DFT results

transition-state theory on optB88-vdW//r2SCAN+rVV10 (no better than guessing on published processes) run on bare W(110) versus amorphous Si3N4 with 4.3 NH2 and 4.3 NH per nm², initial uptake of tetraisopropoxohafnium after the inhibitor acetylacetone (enol) (100 Pa; a full layer wherever it stays), precursor at 10 Pa (remark: r2SCAN+rVV10 missed its lab check on sticking probabilities; first steps on ideal surfaces, not a film's selectivity; one patch of a glass that a learned potential made; the limits are for a further step that takes 1 s or no time; the slab has a lower form; this approach missed its lab check on selectivity; uptake on W(110) may be too high) finished: log10 uptake-rate ratio, W(110) over Si3N4, at 150 °C (lower bound) = -23.6, upper limit of log10 of the uptake rate on W(110) over that on Si3N4 at 150 °C = 33.9